Relaxed structures from a DFT study of an O vacancy near the interface of monoclinic ZrO2(001) on amorphous SiO2

They can include metastable forms and reference structures, such as a clean host or a free molecule. Learned potentials proposed many of the starting structures, and made any amorphous part.

A periodic cell (O177Si39Zr50, charge +1, net moment 1 μB), relaxed in r2SCAN:
266
Lattice="11.5549 0 0 0.1303 11.6515 0 0 0 26.6745" pbc="T T T"
O 10.609 1.857 0.089
O 0.516 4.13 0.083
O 2.906 8.696 0.119
O 8.019 8.933 0.076
O 3.49 11.412 0.066
O 1.188 6.799 0.198
O 6.221 4.205 0.325
O 2.793 2.281 0.506
O 0.607 9.386 0.481
O 7.516 0.277 0.592
O 9.696 5.39 0.579
Zr 5.746 11.507 0.639
Zr 10.113 9.088 0.973
Zr 3.455 6.791 1.087
Zr 0.799 2.256 1.243
O 5.417 6.975 1.203
Zr 7.807 4.53 1.284
Zr 9.212 0.782 1.372
Zr 4.759 3.2 1.383
Zr 2.43 10.187 1.542
Zr 0.123 5.634 1.601
Zr 6.911 8.089 1.629
O 3.568 4.841 1.737
O 1.204 0.318 1.785
O 8.388 2.709 1.806
O 5.903 9.801 1.887
O 10.755 7.434 2.048
O 5.5 1.435 2.361
O 10.21 10.774 2.406
O 0.905 3.819 2.578
O 7.692 6.259 2.593
O 3.327 8.456 2.61
O 8.686 8.717 2.722
O 10.902 1.752 2.756
O 6.345 3.988 2.847
O 1.769 6.339 2.787
O 3.893 11.061 2.795
O 10.381 5.157 3.244
O 8.174 0.522 3.254
O 3.579 2.876 3.267
O 1.248 9.812 3.269
Zr 0.222 0.006 3.684
Zr 7.225 2.26 3.7
Zr 2.649 4.641 3.73
Zr 9.583 7.032 3.761
Zr 4.861 9.491 3.752
Zr 4.012 1.074 4.056
Zr 8.755 10.373 4.106
Zr 10.945 3.376 4.183
Zr 6.422 5.59 4.247
Zr 1.799 8.017 4.153
O 1.961 0.783 4.437
O 4.391 5.499 4.418
O 8.924 3.037 4.545
O 6.724 10.002 4.495
O 11.344 7.575 4.613
O 5.917 1.342 5.058
O 1.316 3.667 5.131
O 10.63 10.635 5.063
O 8.315 5.959 5.187
O 3.703 8.337 5.166
O 11.251 1.475 5.37
O 6.67 3.842 5.429
O 2.122 6.12 5.434
O 9.056 8.447 5.404
O 4.444 10.836 5.377
O 3.623 2.082 5.935
O 1.389 9.058 5.935
O 8.343 11.425 5.909
O 10.589 4.417 5.996
O 6.01 6.767 5.951
Zr 1.606 1.741 6.341
Zr 6.353 11.027 6.348
Zr 8.582 4.072 6.428
Zr 3.978 6.425 6.405
Zr 10.96 8.67 6.403
Zr 9.983 0.403 6.743
Zr 5.359 2.758 6.767
Zr 0.797 5.099 6.83
Zr 7.778 7.4 6.831
Zr 3.148 9.735 6.785
O 2.188 11.54 7.087
O 9.081 2.247 7.199
O 4.454 4.599 7.161
O 6.831 9.211 7.173
O 11.444 6.909 7.296
O 6.247 1.044 7.695
O 10.967 10.357 7.678
O 1.667 3.381 7.752
O 8.641 5.695 7.829
O 4.038 8.02 7.794
O 0.113 1.279 7.998
O 7.094 3.627 8.048
O 4.84 10.581 7.979
O 2.484 5.951 8.082
O 9.446 8.236 8.084
O 8.856 0.05 8.536
O 2.013 9.36 8.535
O 4.302 2.451 8.573
O 11.231 4.73 8.667
O 6.676 7.056 8.685
Zr 1.106 11.196 8.949
Zr 7.986 1.872 8.98
Zr 3.354 4.248 9.04
Zr 5.722 8.873 9.013
Zr 10.322 6.559 9.155
Zr 4.736 0.597 9.34
Zr 0.161 2.912 9.432
Zr 9.451 9.903 9.41
Zr 7.159 5.242 9.5
Zr 2.515 7.614 9.511
O 2.733 0.23 9.729
O 7.463 9.553 9.816
O 5.146 4.905 9.934
O 9.72 2.41 9.96
O 0.545 7.138 9.996
O 6.631 0.842 10.31
O 11.334 10.209 10.253
O 2.034 3.205 10.355
O 4.45 7.801 10.445
O 9.027 5.417 10.469
O 0.473 0.988 10.615
O 7.405 3.309 10.604
O 5.194 10.31 10.579
O 2.869 5.641 10.697
O 9.779 7.971 10.802
O 4.345 1.64 11.119
O 2.121 8.933 11.156
O 9.027 11.064 11.179
O 11.335 3.899 11.322
Zr 2.326 1.215 11.615
O 6.756 6.182 11.587
Zr 9.285 3.645 11.686
Zr 4.747 5.956 11.721
Zr 7.12 10.539 11.695
Zr 0.115 8.327 11.793
Zr 6.171 2.213 11.862
Zr 10.818 11.646 11.909
Zr 3.877 9.543 11.969
Zr 1.562 4.636 12.106
O 3.057 11.237 12.418
Zr 8.481 7.091 12.488
O 7.607 8.839 12.476
O 5.029 3.871 12.578
O 1.484 6.944 12.636
O 11.045 9.921 12.761
O 9.693 1.669 12.916
O 2.561 2.915 12.927
O 7.259 0.686 12.961
O 7.658 3.098 13.133
O 4.023 7.778 13.079
O 0.696 0.635 13.225
O 9.436 4.973 13.181
O 5.502 10.61 13.161
O 10.573 7.119 13.271
O 3.304 5.453 13.357
Si 4.02 3.103 13.627
O 4.778 1.59 13.679
Si 8.287 1.725 13.744
O 0.475 4.833 13.721
Si 2.731 6.947 13.666
Si 10.672 5.63 14.026
Si 5.046 0.046 14.319
O 1.582 9.886 14.321
O 8.164 6.999 14.47
Si 0.834 11.364 14.546
O 3.92 3.554 15.127
O 2.292 7.47 15.137
O 3.938 11.106 15.13
O 10.875 11.105 15.119
O 8.208 1.694 15.365
O 6.141 0.257 15.473
O 10.495 5.425 15.621
Si 1.607 8.868 15.607
O 9.048 9.197 15.642
O 1.526 0.38 15.79
Si 8.328 7.744 15.883
O 11.616 8.736 16.047
Si 10.438 9.87 16.092
Si 6.894 1.396 16.325
Si 2.926 11.191 16.373
O 5.996 2.747 16.53
O 6.87 7.925 16.531
Si 4.604 3.601 16.578
O 2.468 9.664 16.74
O 4.775 5.174 16.89
O 9.161 6.979 17.073
Si 10.371 5.911 17.158
O 3.444 0.306 17.623
O 3.503 2.966 17.566
O 0.203 6.606 17.619
O 10.319 10.454 17.577
O 4.64 7.754 17.72
O 7.219 0.777 17.779
Si 6.141 8.385 17.881
Si 4.24 6.204 18.028
O 6.359 9.978 17.97
O 10.123 4.749 18.301
O 2.66 6.073 18.253
Si 3.083 1.675 18.425
O 1.508 1.659 18.753
Si 7.076 11.173 18.799
Si 1.22 6.449 18.86
Si 10.133 10.716 19.148
O 6.7 7.774 19.291
O 5.026 5.733 19.36
O 8.529 10.796 19.438
O 10.787 0.421 19.537
O 3.999 1.733 19.737
O 1.318 7.829 19.679
Si 10.817 4.435 19.767
O 0.644 5.285 19.828
Si 0.385 1.486 19.914
O 11.17 2.891 20.041
O 10.834 9.516 19.99
O 6.002 11.494 19.965
Si 6.197 6.503 20.152
O 7.444 5.522 20.401
Si 0.728 9.036 20.547
O 1.827 10.241 20.508
Si 4.84 0.805 20.747
O 9.858 4.862 21.006
O 1.182 1.018 21.273
O 3.691 0.011 21.613
O 5.829 1.768 21.577
Si 8.388 5.038 21.617
O 5.53 6.89 21.592
Si 2.215 11.351 21.64
O 5.249 4.267 22.073
O 0.561 8.59 22.104
O 7.774 3.627 22.198
Si 6.265 3.053 22.425
Si 5.086 5.767 22.67
O 8.378 6.204 22.775
O 1.748 10.71 23.084
O 3.606 5.906 23.248
Si 0.784 9.43 23.464
O 6.076 2.537 23.962
O 6.071 5.889 23.954
O 10.912 9.908 24.044
Si 7.472 6.655 24.052
O 7.22 8.235 24.282
O 10.235 0.719 24.384
O 11.428 3.005 24.474
O 1.732 4.832 24.513
O 8.396 10.504 24.528
O 3.554 1.46 24.64
O 1.381 8.479 24.637
Si 3.271 5.254 24.7
O 10.755 5.494 24.844
Si 9.922 10.874 24.849
Si 4.823 2.468 24.954
O 4.145 3.923 25.054
Si 0.347 4.405 25.143
Si 11.223 1.624 25.245
Si 7.378 9.499 25.297
O 8.201 6.106 25.403
O 1.146 1.031 25.706
O 6.037 10.27 25.737
O 3.574 6.275 25.869
Si 9.753 6.257 25.851
Si 2.772 1.086 26.015
O 10.23 7.764 26.072
Si 1.417 8.284 26.233
O 5.266 1.853 26.412
O 10.06 10.867 26.476

A periodic cell (O177Si39Zr50, charge +2), relaxed in r2SCAN:
266
Lattice="11.5549 0 0 0.1303 11.6515 0 0 0 26.6745" pbc="T T T"
O 8.025 8.854 0.023
O 10.663 1.866 0.091
O 0.557 4.152 0.126
O 2.937 8.727 0.094
O 3.543 11.452 0.078
O 1.272 6.837 0.223
O 6.249 4.348 0.359
O 2.833 2.325 0.506
O 9.741 5.37 0.491
O 0.632 9.407 0.456
O 7.546 0.216 0.628
Zr 5.772 11.497 0.631
Zr 10.167 9.098 0.931
Zr 3.159 6.799 1.187
Zr 0.835 2.244 1.265
Zr 7.901 4.487 1.254
Zr 9.243 0.766 1.387
Zr 4.809 3.225 1.401
Zr 2.457 10.213 1.542
Zr 11.594 5.581 1.63
Zr 7.058 8.096 1.703
O 1.241 0.315 1.792
O 8.399 2.657 1.796
O 3.734 4.972 1.847
O 5.909 9.704 1.798
O 10.724 7.425 2.04
O 5.507 1.444 2.358
O 7.807 6.218 2.422
O 10.216 10.727 2.404
O 0.886 3.804 2.599
O 3.257 8.41 2.567
O 8.634 8.719 2.711
O 10.917 1.713 2.755
O 6.381 3.993 2.845
O 1.717 6.292 2.776
O 3.944 10.989 2.785
O 5.716 7.46 3.146
O 3.532 2.837 3.202
O 10.338 5.114 3.208
O 8.199 0.522 3.269
O 1.25 9.801 3.255
Zr 7.213 2.268 3.726
Zr 4.88 9.371 3.743
Zr 0.359 11.633 3.703
Zr 2.645 4.596 3.774
Zr 9.58 6.995 3.777
Zr 4.013 1.039 4.039
Zr 8.744 10.398 4.137
Zr 10.944 3.328 4.212
Zr 6.34 5.686 4.162
Zr 1.76 8.008 4.182
O 1.968 0.741 4.436
O 8.934 3.001 4.538
O 4.365 5.313 4.549
O 6.716 9.961 4.451
O 11.326 7.529 4.615
O 5.902 1.293 5.038
O 1.309 3.637 5.146
O 8.246 5.959 5.098
O 3.66 8.301 5.149
O 10.623 10.632 5.072
O 11.259 1.463 5.372
O 6.667 3.789 5.417
O 2.095 6.104 5.424
O 9.047 8.424 5.383
O 4.438 10.775 5.354
O 3.62 2.08 5.894
O 5.974 6.744 5.948
O 1.355 9.058 5.92
O 8.322 11.403 5.912
O 10.563 4.44 5.954
Zr 6.315 11.014 6.344
Zr 1.615 1.719 6.356
Zr 8.538 4.056 6.406
Zr 3.953 6.376 6.431
Zr 10.927 8.658 6.421
Zr 9.972 0.399 6.764
Zr 5.353 2.752 6.758
Zr 0.768 5.08 6.843
Zr 7.737 7.386 6.818
Zr 3.134 9.711 6.785
O 6.803 9.196 7.149
O 2.191 11.523 7.088
O 9.069 2.245 7.188
O 4.461 4.583 7.214
O 11.436 6.904 7.295
O 6.227 1.027 7.677
O 10.947 10.337 7.68
O 1.646 3.357 7.752
O 8.611 5.687 7.778
O 4.017 8.003 7.787
O 0.1 1.252 7.994
O 7.076 3.609 8.042
O 4.818 10.565 7.967
O 2.463 5.924 8.079
O 9.42 8.223 8.066
O 8.844 0.044 8.529
O 1.987 9.337 8.519
O 4.269 2.422 8.555
O 11.202 4.712 8.645
O 6.658 7.046 8.672
Zr 7.968 1.864 8.981
Zr 5.7 8.86 9.014
Zr 1.095 11.175 8.958
Zr 3.344 4.226 9.055
Zr 10.299 6.55 9.149
Zr 4.713 0.586 9.34
Zr 0.141 2.896 9.436
Zr 9.431 9.886 9.415
Zr 7.133 5.229 9.493
Zr 2.495 7.598 9.517
O 2.714 0.21 9.732
O 7.439 9.552 9.796
O 5.13 4.881 9.944
O 9.703 2.395 9.95
O 0.522 7.116 9.993
O 6.61 0.838 10.299
O 11.319 10.197 10.251
O 2.013 3.192 10.358
O 9.007 5.401 10.431
O 4.435 7.79 10.435
O 0.455 0.978 10.61
O 7.39 3.299 10.596
O 5.173 10.301 10.572
O 2.855 5.633 10.696
O 9.756 7.97 10.779
O 4.325 1.637 11.11
O 2.106 8.923 11.142
O 9.009 11.056 11.168
O 11.314 3.894 11.306
Zr 2.305 1.208 11.622
O 6.741 6.17 11.571
Zr 9.265 3.636 11.679
Zr 4.731 5.945 11.728
Zr 7.097 10.542 11.687
Zr 0.094 8.322 11.788
Zr 6.149 2.211 11.86
Zr 10.798 11.641 11.909
Zr 3.862 9.537 11.969
Zr 1.544 4.63 12.106
O 3.039 11.228 12.413
Zr 8.45 7.092 12.485
O 7.574 8.837 12.456
O 5.01 3.868 12.575
O 1.464 6.942 12.632
O 11.021 9.913 12.754
O 7.244 0.686 12.949
O 9.675 1.67 12.901
O 2.543 2.912 12.929
O 7.639 3.096 13.125
O 4.008 7.766 13.067
O 0.682 0.633 13.213
O 9.408 4.981 13.155
O 10.546 7.122 13.25
O 5.486 10.614 13.152
O 3.28 5.447 13.354
Si 4.003 3.102 13.63
O 4.759 1.588 13.673
Si 8.271 1.725 13.737
O 0.442 4.828 13.704
Si 2.712 6.944 13.663
Si 10.645 5.633 14.006
Si 5.033 0.044 14.318
O 1.57 9.889 14.309
O 8.127 7.001 14.456
Si 0.825 11.367 14.54
O 3.915 3.566 15.125
O 2.28 7.474 15.131
O 3.928 11.092 15.124
O 10.864 11.111 15.104
O 8.2 1.695 15.355
O 6.13 0.264 15.466
O 10.465 5.438 15.595
Si 1.591 8.872 15.597
O 9.034 9.194 15.607
O 1.522 0.387 15.776
Si 8.297 7.755 15.867
O 11.598 8.736 16.021
Si 10.419 9.868 16.068
Si 6.885 1.403 16.319
Si 2.915 11.193 16.366
O 5.991 2.755 16.521
O 6.842 7.961 16.51
Si 4.603 3.612 16.576
O 2.443 9.671 16.735
O 4.782 5.183 16.894
Si 10.336 5.918 17.132
O 9.118 6.976 17.054
O 3.441 0.313 17.609
O 3.497 2.978 17.557
O 0.155 6.629 17.604
O 10.292 10.442 17.555
O 4.611 7.773 17.689
O 7.215 0.786 17.772
Si 6.107 8.411 17.86
Si 4.208 6.225 18.003
O 6.324 10.003 17.965
O 2.623 6.087 18.182
O 10.107 4.731 18.25
Si 3.073 1.683 18.408
O 1.497 1.657 18.725
Si 1.195 6.451 18.821
Si 7.065 11.185 18.792
Si 10.117 10.709 19.125
O 6.66 7.796 19.272
O 4.95 5.78 19.371
O 8.516 10.79 19.425
O 10.778 0.411 19.507
O 3.983 1.744 19.724
Si 10.808 4.421 19.71
O 1.307 7.816 19.665
O 0.636 5.268 19.777
Si 0.372 1.48 19.881
O 11.153 2.881 20.01
O 10.825 9.511 19.968
O 6.007 11.523 19.968
Si 6.155 6.527 20.131
O 7.396 5.527 20.342
Si 0.719 9.033 20.518
O 1.823 10.235 20.486
Si 4.83 0.825 20.735
O 9.838 4.865 20.933
O 1.169 1.014 21.244
Si 8.374 5.062 21.536
O 3.684 0.019 21.596
O 5.794 1.803 21.58
O 5.534 6.91 21.596
Si 2.211 11.355 21.606
O 5.204 4.292 22.117
O 0.55 8.596 22.083
O 7.751 3.672 22.159
Si 6.253 3.086 22.413
Si 5.119 5.804 22.697
O 8.414 6.26 22.664
O 1.753 10.719 23.06
O 3.697 6.014 23.399
Si 0.793 9.442 23.429
O 6.166 5.896 23.935
O 6.133 2.563 23.959
Si 7.547 6.699 23.961
O 10.936 9.922 24.048
O 7.257 8.273 24.211
O 10.293 0.752 24.388
O 11.577 3.025 24.497
O 8.426 10.54 24.53
O 1.403 8.483 24.603
O 3.625 1.514 24.666
O 1.888 4.911 24.698
Si 3.435 5.325 24.843
O 10.887 5.514 24.815
Si 9.955 10.908 24.835
Si 4.91 2.499 24.981
O 4.27 3.966 25.148
Si 0.465 4.428 25.177
Si 11.295 1.643 25.25
O 8.311 6.156 25.291
Si 7.404 9.509 25.257
O 1.203 1.021 25.719
O 6.069 10.281 25.715
Si 9.84 6.268 25.778
Si 2.825 1.125 26.021
O 3.807 6.304 26.061
O 10.338 7.763 26.054
Si 1.448 8.334 26.192
O 5.365 1.891 26.439
O 10.081 10.874 26.467

A periodic cell (O177Si39Zr50), relaxed in r2SCAN:
266
Lattice="11.5549 0 0 0.1303 11.6515 0 0 0 26.6745" pbc="T T T"
O 10.602 1.863 0.095
O 0.542 4.124 0.067
O 2.914 8.693 0.111
O 8.046 8.978 0.118
O 3.483 11.405 0.053
O 1.184 6.798 0.198
O 6.221 4.165 0.302
O 2.796 2.282 0.501
O 0.609 9.384 0.483
O 7.505 0.273 0.618
O 9.727 5.361 0.568
Zr 5.733 11.475 0.67
O 5.467 6.944 0.979
Zr 10.094 9.089 0.98
Zr 3.511 6.797 1.064
Zr 0.801 2.251 1.242
Zr 7.81 4.522 1.254
Zr 9.198 0.79 1.39
Zr 4.767 3.191 1.389
Zr 2.442 10.181 1.549
Zr 0.138 5.634 1.6
Zr 6.889 8.019 1.671
O 1.214 0.318 1.787
O 8.39 2.717 1.818
O 3.606 4.858 1.751
O 5.894 9.773 1.872
O 10.759 7.428 2.038
O 5.515 1.449 2.371
O 10.211 10.786 2.408
O 7.747 6.238 2.524
O 0.912 3.812 2.57
O 3.317 8.438 2.596
O 8.715 8.726 2.732
O 10.909 1.753 2.758
O 6.348 4.03 2.841
O 1.766 6.324 2.802
O 3.922 11.047 2.767
O 10.4 5.162 3.248
O 8.187 0.551 3.282
O 3.565 2.852 3.259
O 1.252 9.809 3.269
Zr 0.223 0.002 3.681
Zr 7.209 2.303 3.716
Zr 2.654 4.628 3.73
Zr 4.911 9.407 3.736
Zr 9.582 7.039 3.751
Zr 4.019 1.039 4.043
Zr 1.803 8.007 4.144
Zr 8.752 10.385 4.1
Zr 10.946 3.382 4.176
Zr 6.386 5.726 4.178
O 1.964 0.764 4.441
O 8.936 3.039 4.543
O 4.376 5.463 4.453
O 6.735 10.054 4.491
O 11.342 7.585 4.61
O 5.91 1.319 5.056
O 1.314 3.657 5.132
O 10.635 10.636 5.066
O 8.286 5.972 5.152
O 3.696 8.305 5.166
O 11.255 1.473 5.372
O 6.672 3.798 5.427
O 2.104 6.111 5.442
O 9.059 8.45 5.415
O 4.44 10.809 5.38
O 3.623 2.071 5.932
O 1.392 9.06 5.933
O 8.351 11.42 5.932
O 10.582 4.429 5.989
O 6 6.72 6.01
Zr 1.613 1.737 6.332
Zr 6.346 11.037 6.333
Zr 8.553 4.078 6.399
Zr 3.967 6.411 6.408
Zr 10.96 8.677 6.395
Zr 9.983 0.411 6.736
Zr 5.361 2.76 6.745
Zr 0.784 5.096 6.82
Zr 7.769 7.404 6.813
Zr 3.154 9.73 6.766
O 2.187 11.536 7.092
O 9.076 2.258 7.198
O 4.435 4.582 7.174
O 6.814 9.206 7.163
O 11.44 6.911 7.296
O 6.251 1.054 7.697
O 10.966 10.363 7.68
O 1.662 3.383 7.754
O 8.636 5.704 7.813
O 4.036 8.023 7.798
O 0.116 1.282 8.003
O 7.088 3.64 8.049
O 4.839 10.588 7.983
O 2.48 5.954 8.088
O 9.444 8.243 8.09
O 8.866 0.064 8.548
O 2.01 9.359 8.536
O 4.298 2.447 8.581
O 11.225 4.732 8.67
O 6.687 7.069 8.706
Zr 1.108 11.193 8.941
Zr 7.983 1.882 8.967
Zr 3.352 4.242 9.033
Zr 5.72 8.876 9.004
Zr 10.318 6.563 9.141
Zr 4.738 0.6 9.331
Zr 0.159 2.913 9.424
Zr 9.45 9.911 9.399
Zr 7.157 5.246 9.483
Zr 2.512 7.616 9.498
O 2.733 0.225 9.737
O 7.462 9.568 9.81
O 5.144 4.913 9.934
O 9.72 2.415 9.964
O 0.539 7.146 9.993
O 6.631 0.843 10.31
O 11.331 10.206 10.255
O 2.028 3.199 10.36
O 4.443 7.8 10.447
O 9.02 5.42 10.466
O 0.472 0.987 10.616
O 7.401 3.312 10.6
O 5.193 10.308 10.581
O 2.863 5.636 10.698
O 9.773 7.967 10.811
O 4.346 1.638 11.126
O 2.116 8.94 11.157
O 9.027 11.063 11.187
O 11.333 3.907 11.324
Zr 2.327 1.214 11.609
O 6.753 6.186 11.6
Zr 9.282 3.653 11.674
Zr 4.746 5.963 11.71
Zr 7.117 10.541 11.688
Zr 0.111 8.332 11.785
Zr 6.17 2.217 11.853
Zr 10.817 11.646 11.903
Zr 3.869 9.547 11.961
Zr 1.561 4.636 12.098
O 3.055 11.242 12.431
Zr 8.481 7.095 12.476
O 7.605 8.841 12.477
O 5.028 3.872 12.576
O 1.48 6.95 12.632
O 11.052 9.926 12.767
O 9.692 1.668 12.918
O 2.558 2.916 12.929
O 7.254 0.689 12.962
O 7.657 3.102 13.13
O 4.016 7.793 13.086
O 0.69 0.641 13.232
O 9.437 4.977 13.179
O 5.501 10.61 13.163
O 10.575 7.125 13.278
O 3.305 5.461 13.355
Si 4.019 3.105 13.62
O 4.778 1.594 13.686
Si 8.285 1.729 13.736
O 0.479 4.84 13.724
Si 2.727 6.952 13.66
Si 10.674 5.632 14.022
Si 5.044 0.048 14.315
O 1.579 9.889 14.328
O 8.169 7.003 14.473
Si 0.829 11.366 14.546
O 3.921 3.561 15.122
O 2.284 7.469 15.137
O 3.938 11.111 15.134
O 10.873 11.108 15.13
O 8.204 1.699 15.361
O 6.137 0.256 15.475
O 10.493 5.417 15.62
Si 1.605 8.868 15.608
O 9.046 9.203 15.657
O 1.522 0.378 15.795
Si 8.335 7.744 15.883
O 11.616 8.74 16.06
Si 10.438 9.874 16.101
Si 6.891 1.397 16.319
Si 2.923 11.19 16.372
O 5.992 2.747 16.532
O 6.878 7.914 16.542
Si 4.601 3.601 16.573
O 2.47 9.662 16.742
O 4.771 5.173 16.895
O 9.175 6.984 17.075
Si 10.379 5.909 17.154
O 3.438 0.303 17.628
O 3.497 2.964 17.559
O 0.22 6.592 17.61
O 10.32 10.458 17.588
O 4.649 7.753 17.732
O 7.22 0.779 17.775
Si 6.151 8.382 17.889
Si 4.249 6.202 18.038
O 6.369 9.975 17.974
O 10.126 4.757 18.31
O 2.671 6.076 18.28
Si 3.081 1.676 18.424
O 1.506 1.664 18.757
Si 7.077 11.179 18.798
Si 1.223 6.456 18.864
Si 10.132 10.727 19.157
O 6.71 7.774 19.3
O 5.046 5.726 19.361
O 8.528 10.809 19.445
O 10.785 0.434 19.541
O 3.999 1.741 19.734
O 1.307 7.845 19.668
Si 10.818 4.446 19.778
O 0.642 5.3 19.839
Si 0.387 1.494 19.921
O 11.177 2.902 20.048
O 10.831 9.531 20.005
O 5.995 11.5 19.956
Si 6.208 6.502 20.163
O 7.456 5.524 20.413
O 1.828 10.25 20.508
Si 0.728 9.046 20.554
Si 4.841 0.814 20.746
O 9.862 4.869 21.019
O 1.184 1.023 21.277
O 3.692 0.019 21.61
O 5.837 1.776 21.568
Si 8.392 5.042 21.638
O 5.534 6.892 21.596
Si 2.217 11.356 21.647
O 5.268 4.272 22.076
O 0.57 8.592 22.107
O 7.784 3.623 22.208
Si 6.272 3.051 22.436
Si 5.092 5.77 22.679
O 8.373 6.206 22.792
O 1.753 10.71 23.085
O 3.603 5.9 23.229
Si 0.785 9.43 23.474
O 6.077 2.522 23.962
O 6.068 5.9 23.965
O 10.913 9.915 24.037
Si 7.476 6.653 24.084
O 7.239 8.228 24.331
O 10.231 0.718 24.384
O 11.396 3.003 24.471
O 1.725 4.786 24.459
O 8.4 10.5 24.538
O 3.548 1.457 24.632
O 1.381 8.479 24.642
Si 3.252 5.233 24.675
O 10.771 5.503 24.833
Si 9.924 10.874 24.86
Si 4.822 2.457 24.959
O 4.15 3.918 25.024
Si 0.348 4.396 25.133
Si 11.211 1.625 25.254
Si 7.395 9.503 25.344
O 8.212 6.067 25.413
O 1.142 1.042 25.703
O 6.042 10.274 25.744
O 3.516 6.259 25.843
Si 9.768 6.247 25.856
Si 2.773 1.085 26.014
O 10.219 7.76 26.067
Si 1.419 8.283 26.243
O 5.253 1.837 26.412
O 10.076 10.876 26.48
